At the Boltzmann equation in PET-OMat, on a structure that the potential relaxed and DFT didn't, with Gd's mass set to 45 level, GdB2C in Pbam, orthorhombic (temperature: 300, mass of: Gd, mass: 45.0) (remark: without scattering by electrons or spins; metallic, and in good metals electrons carry most of the heat; the lattice part leaves out scattering by electrons, so may be too high) shows a lattice thermal conductivity along the b axis at 300 K from the Boltzmann transport equation using a machine-learning potential with the atomic mass of one element changed of 40.23 W m⁻¹ K⁻¹ and a lattice thermal conductivity along the c axis at 300 K (BTE, machine-learning potential) with the atomic mass of one element changed of 32.23 W m⁻¹ K⁻¹.